compound  space group  system  method  remark  result
defect complex of an oxygen vacancy and an added chlorine atom near the a-SiO2/a-InGaZnO4 heterointerface (model 2)  -  1.7 Å into the amorphous SiO2 from interface 1  HISS  one site in one model; includes a wider rearrangement of the stack; a nearby site is lower; a lower state of another sort isn't counted; not checked against measurements  binding energy (positive if bound) relative to a free Cl atom (Fermi level at the VBM of amorphous InGaZnO4) 1.64 eV; binding energy (positive if bound) relative to a free Cl atom (Fermi level at mid-gap of amorphous InGaZnO4) 3.42 eV
β-ZrF4(100) surface  -  reaction Zr(dmae)2* + 2 F* → Zr vacancy + ZrF2(dmae)2(g) (dmae = 2-dimethylaminoethoxide) at a top Zr atom (originally bonded to 6 F), 1.54 nm² cell  r²SCAN+rVV10  not checked against measurements; a state may be metastable  desorption energy of the etch product 4.11 eV
fluorinated wurtzite ZnO(10-10), with 11.9 F per nm²  -  ligand transfer F* + AlCl(CH3)2 → Cl* + AlF(CH3)2, which hands Cl to a top Zn atom (originally bonded to 4 F and 1 O; already with 1 Cl in place of as many F), 1.34 nm² cell  r²SCAN+rVV10  the surface is metastable, as it has a lower form  Bader charge of the reacting Zn atom at the transition state 1.35 e; Bader charge of the reacting F atom at the transition state -0.89 e; Bader charge of the reacting Al atom at the transition state 2.42 e; Bader charge of the reacting Cl atom at the transition state -0.68 e
amorphous indium-gallium oxide (2:1 In:Ga)  -  O atom (bonded to 2 In and 2 Ga; 3.53 Å from the defect) at interstitial H (charge +1; as a hydroxyl; nearest metals Ga at 2.5 Å, Ga at 2.6 Å, Ga at 2.6 Å, In at 2.8 Å and In at 2.9 Å)  LAK on r²SCAN geometries  such values missed their lab check; a learned potential made the glass  quadrupole coupling C_Q of ¹⁷O 2.33 MHz
the reaction AlClI* → AlI* + Cl* on Al/Co-terminated CoAl(110)  -  -  optB88-vdW//rev-vdW-DF2  the same calculation in rev-vdW-DF2 missed its lab check; a bond is so stretched that an adsorbate may be little more than its pieces; the barrier may be far too high, as the path may not begin at the reactant's lowest pose  activation barrier from the adsorbed reactant 0.94 eV
gas-phase reaction Fe(Me-amd)2 → Fe(Me-amd) + Me-amd  -  Me-amd: N,N'-dimethylacetamidinato  PBE0-D3(BJ)  not checked against measurements; a ground state's spin is unsure  bond dissociation enthalpy at 298 K 384.5 kJ/mol; reaction entropy at 298 K and 1 bar 182 J/(mol K)
α-cristobalite SiO2(101) with 4.9 single silanols per nm²  -  C atom (in C6H19GaN3; bonded to 3 H and N; C-N 1.48 Å; one of 2 alike) of reacted Ga(NMe2)3 (turned into C6H19GaN3 (with H from the slab, on O)), coverage 0.61 per nm²  r²SCAN ΔSCF on r²SCAN+rVV10 geometries  not checked against measurements; other products may be lower  core-level C 1s binding-energy shift (relative to C bonded to 3 H and N in gaseous Ga(NMe2)3) 0.86 eV; initial-state part of the C 1s shift (relative to C bonded to 3 H and N in gaseous Ga(NMe2)3) 1.50 eV; final-state (screening) part of the C 1s shift (relative to C bonded to 3 H and N in gaseous Ga(NMe2)3) -0.64 eV
wurtzite-structure Al0.75Sc0.25N with 16.7% of its cation sites occupied by Ga  -  (0001) film at -1% biaxial strain, one quasi-random Al28Sc12Ga8N48 cell  r²SCAN+rVV10  -  effective coordination number of N 3.8; mean bond length of N 1.931 Å
Ir  Fm-3m  -  RPBE  not checked against measurements  Ir Frenkel pair formation energy (defects far apart) 9.52 eV
beta-silicon nitride  -  v_{N}–Si_{N} center, charge -3, spin 1/2, on the N site with 3 Si at a mean 1.74 Å and the N site with 3 Si at a mean 1.74 Å, about C1 symmetry, nucleus: N with 3 Si at 1.71 to 1.86 Å, 1.86 Å from the atom with the most spin  HSE06  -  isotropic ¹⁴N hyperfine coupling a 51.8 MHz; axial ¹⁴N hyperfine coupling b (A∥ = a + 2b) 2.40 MHz; quadrupole coupling eQVzz/h of ¹⁴N -2.18 MHz; field-gradient asymmetry η 0.23; net spin on the atom (in its Voronoi cell) 0.072 electrons; net s spin on the atom (in its PAW sphere) 0.016 electrons
Cu  Fm-3m  B step (close-packed, with a triangular microfacet) on the (111) surface, unreconstructed, one layer high, from the vicinal (221) surface with terraces 7.3 Å wide  LDA on rescaled PBEsol geometries  the same calculation in r2SCAN+rVV10 missed its lab check  step formation energy per period 326 meV; step formation energy per length 130.8 meV/Å
amorphous gallium-zinc oxide (5:1 Ga:Zn)  -  Ga atom (bonded to 5 O; 2.67 Å from the defect) at interstitial H (charge +1; as a hydroxyl; nearest metals Ga at 2.3 Å, Ga at 2.4 Å, Zn at 2.4 Å, Ga at 2.7 Å and Ga at 2.8 Å)  r²SCAN  such values missed their lab check; a learned potential made the glass  quadrupole coupling C_Q of ⁷¹Ga -16.8 MHz; field-gradient asymmetry η 0.72
amorphous Al2O3 with 7.2 OH per nm²  -  Mo(CO)6 adsorbed on a full inhibitor layer of hexanethiol (bound by HexSH + OH* → C6H13S* + H2O; 4.5 per nm²), 1.11 nm² cell  rev-vdW-DF2//r²SCAN+rVV10  not checked against measurements; one patch of a glass that a learned potential made; the slab has a lower form  molecular adsorption energy (negative if bound) -0.37 eV
Al(CH3)2Cp adsorbed on Al-terminated θ-CuAl2(001)  -  -  detailed balance with unit sticking on r²SCAN+rVV10//rev-vdW-DF2  the same calculation in rev-vdW-DF2 missed its lab check on binding energies  log10 of the desorption rate constant in s⁻¹ (200 °C) 7.0; log10 of the desorption rate constant in s⁻¹ (300 °C) 9.2; log10 of the desorption rate constant in s⁻¹ (400 °C) 10.7
supported Ru_5 cluster on bare NiAl(110)  -  lowest flat-lying form  r²SCAN+rVV10  -  shortest Ru-Ru distance within the cluster 2.33 Å; shortest distance to a surface Ni atom 2.41 Å; net Bader charge on the cluster -2.99 e; net Hirshfeld spin moment on the cluster 4.6 μB; adhesion energy against the free cluster frozen in this shape (positive if bound) 13.46 eV
I⁻ formation from gaseous ZrOI by electron-induced ion-pair dissociation, leaving ZrO⁺  -  -  CCSD(T)//ωB97X-D3(BJ)  not checked against measurements; some of this molecule's thresholds have a large triples correction  thermochemical threshold energy at 0 K 7.21 eV
amorphous InGaZnO4 (bare surface)  -  etch step *InF + HF(g) → *InF-F + H (on 1 O) (HF splitting its H-F bond; once the site has reacted with 1 HF), at a site with one In that starts bonded to O at 1.98, O at 2.07, O at 2.15, O at 2.56 and F at 2.09 Å, 1.16 nm² cell  r²SCAN+rVV10  one patch of a glass that a learned potential made  zero-point correction to the adsorption energy before reaction 0.03 eV; zero-point correction to the reaction energy (from the separated reactants to the product) 0.08 eV
4H-SiC(0001), with one H on each top Si atom  -  etch step (*C)SiH3 + H(g) → *C• + SiH4(g) (H• breaking the last Si-C back bond, from the Si side; once the site has reacted with 2 H2), 0.98 nm² cell  r²SCAN+rVV10  on the hexagonally stacked one of this polytype's two terraces; other bonds change too  Si-H distance at the transition state (a bond that the reaction forms) 1.72 Å; Si-C distance at the transition state (a bond that the reaction breaks) 2.17 Å; lower bound on the transition state's imaginary frequency 439 cm-1
free pair of neutral palladium and silver atoms  -  lowest electronic state found, head-on collision, by centre-of-mass energy  scalar-relativistic CCSD(T)  not checked against measurements  distance of closest approach (at 3 eV) 1.915 Å; distance of closest approach (at 10 eV) 1.702 Å; distance of closest approach (at 100 eV) 1.194 Å
hydroxylated m-HfO2(-111) (2.3 terminal OH nm⁻², 2.3 bridging OH nm⁻²)  -  reaction O-H* + HfBr4 → O-HfBr3* + HBr (first ligand exchange), 1.31 nm² cell  HSE06-D3(BJ)//r²SCAN+rVV10  not checked against measurements  adsorption energy before reaction (negative if bound) -3.19 eV
tetragonal (P42/nmc) phase of Hf0.5Zr0.5O2 doped with Al on 12.5% of cation sites, with 3.12% of the O sites vacant for charge compensation  -  stress-free, one quasi-random Hf14Zr14Al4O62 cell  LDA  not checked against measurements; the tetragonal cell is distorted, and is tetragonal only on average  shortest edge of the pseudocubic cell 4.986 Å; middle edge of the pseudocubic cell 5.015 Å; longest edge of the pseudocubic cell 5.082 Å
Al(111) slab, initially bare, with Br surface coverage of 10.9 atoms per square nanometre  -  removal of one surface atom as AlBr2(g), 0.83 nm² cell  RPBE//r²SCAN+rVV10  not checked against measurements; a rebuilt layer, which a real surface needn't reach; an upper bound  removal energy (at the easiest site found, with any ligands taken from the surface) 1.18 eV
gas-phase reaction BH2(SiH3) → BH + SiH4  -  -  CCSD(T)//PBE0-D3(BJ)  not checked against measurements  reaction enthalpy at 298 K 304.1 kJ/mol
polar o-HfO2 with 3.12% of the cations replaced by Mg and 1.56% of the O sites left vacant as compensation  -  (001) film at -3% biaxial strain, one quasi-random Hf31MgO63 cell, uniform polarization reversal with oxygen crossing the cation planes, through Pbcm  r²SCAN  the same calculation in r2SCAN+rVV10 missed its lab check; real films switch at far lower fields  intrinsic coercive field from the path's steepest slope (forward) 20.8 MV/cm; intrinsic coercive field from the path's steepest slope (backward) 20.2 MV/cm
CHFBr2⁻(g, loosely bound complex) → CHBr2(g) + F⁻(g)  -  -  ωB97M-V//ωB97X-D3(BJ)  not checked against measurements  dissociation energy at 0 K 2.31 eV
elementary step AlH2(CH3)* + * → AlH(CH3)* + H* on Al3Ti(110) with Al termination  -  -  RPBE//rev-vdW-DF2  -  activation barrier from the adsorbed reactant 0.40 eV; energy of the transition state relative to the gas-phase reactant -1.09 eV
the gas-phase dissociative electron attachment e⁻ + CFClBr2 → CClBr2⁻ + F  -  -  PBE0-D3(BJ)//ωB97X-D3(BJ)  not checked against measurements  thermochemical threshold energy at 0 K 2.23 eV
dissociative electron ionisation of an isolated MoO2Cl(OH) molecule into MoOCl(OH)⁺, atomic oxygen and 2 outgoing electrons  -  -  B2GP-PLYP-D3(BJ)//ωB97X-D3(BJ)  not checked against measurements  thermochemical threshold energy at 0 K 15.02 eV
single Ag adatom on freestanding single-layer h-BN with an N-centred tetravacancy (central N and its three neighbours removed)  -  -  HSE06+rVV10 on r²SCAN+rVV10 geometries  the same calculation in r2SCAN+rVV10 missed its lab check  binding energy (at its deepest site, against the free atom, positive if bound) 3.87 eV; energy relative to the free atom (at the transition state for passing through) -3.82 eV; energy relative to an adatom on the pristine sheet (at its deepest site) -3.69 eV; energy relative to an adatom on the pristine sheet (at the transition state for passing through) -3.64 eV
a free-standing (101) film of 5 cation layers cut from tetragonal (P42/nmc) ZrO2  -  indexed on a 3.6 × 3.6 × 5.2 Å cell, with 4 × (O replaced by NH) on each face per 45 Å² cell  r²SCAN+rVV10  not checked against measurements  spacing between cation layers 1 and 2 (counted from the surface, mean of both faces) 2.880 Å; spacing between cation layers 2 and 3 (counted from the surface, mean of both faces) 2.953 Å
abstraction RhH(CO)4(g) + CH3(g) → Rh(CO)4(g) + CH4(g)  -  -  ωB97X-D3(BJ)  -  Rh-H distance (reacting bond in the first reactant) 1.58 Å; Rh-H Mayer bond order (reacting bond in the first reactant) 0.78; Hirshfeld charge on the Rh in the first reactant 0.16 e
AlN(10-10), with one OH on each top Al and one H on each top N, after adsorbing 4.3 HF per nm²  -  removal of one surface atom as AlF3(g), 0.93 nm² cell  HSE06//r²SCAN+rVV10  not checked against measurements; a rebuilt layer, which a real surface needn't reach; an upper bound; the starting surface has a lower form  removal energy (at the easiest site found, with any ligands taken from the surface) 3.63 eV